Computed values

According to TM, Ti3CrSe8 (#164) has a magnetic moment of 0.22 μB/atom.
At the rSCAN level, ZnCdTe2 (#115) (under uniaxial strain of +3% in the [110] direction, other dimensions fixed) shows a theoretical smallest direct gap of 1.169 eV.
At the DFT (PBEsol) level, Hf6RhPb2 (#189) (-1% axial strain in the [0001] direction) (remark: doubtful) shows an energy relative to the unstrained cell of 0.617 meV/atom.
According to r2SCAN meta-GGA, TiFe4Ir (#216) (remark: doubtful) has a magnetic moment of 1.69 μB/atom.
At the MACE-MPA-0 (machine-learned potential) level, MnFe3PtNi3 (#44) shows a volume of 12.2 Å³/atom.
At the r2SCAN meta-GGA level, Ta12NiRh3 (#202) shows a density of 15.65 g/cm³, a mean distance to the nearest neighbour of 2.636 Å, a lattice constant a of 10.25 Å and a mean distance from the Ni site to its 12 nearest neighbours of 2.852 Å.
According to LAK, Nb2MoIrO8 (Imm2) has a largest spin moment on one atom of 0.909 μB.
At the HSE06 hybrid DFT level, GaBiS2 (#15) shows a theoretical band gap of 0.00 eV.
According to DFT-LDA, Zr4S2Se5Te (P3m1) (-0.75% biaxial strain in the (0001) plane) has a density of states within about 0.4 eV of the Fermi level of 0.220 states/eV per atom.
According to r2SCAN meta-GGA, CdMg3S4 (Pmm2) has a median energy of the optical transitions of 7.310 eV.
According to rev-vdW-DF2, NaBa2Sr2B3N6 (#69) has a formation energy of -1.18 eV/atom.
According to EAM (force field), AlCo2Cu4 (#1) has a volume of 12.2 Å³/atom.
According to DFT (PBEsol), Tl2MnF4 (#139) (in the unit cell of Cs2MnF4) has a largest spin moment on one atom of 4.420 μB.
At the PET-OMAD-S (machine-learned potential) level, LiAl2B6 (#191) shows an elastic constant C44 of 45.78 GPa and a Poisson's ratio (Hill average) of 0.217.
At the MACE-MPA-0 (machine-learned potential) level, MnLa2C2 (#139) shows a shear modulus (Hill average) of 45.45 GPa, a Young's modulus (Hill average) of 113.6 GPa, an elastic constant C11 of 108.0 GPa, an elastic constant C12 of 45.42 GPa, an elastic constant C13 of 52.08 GPa and an elastic constant C33 of 192.1 GPa.
According to TPSS, NbCu2 (#191) has a volume of 13.5 Å³/atom.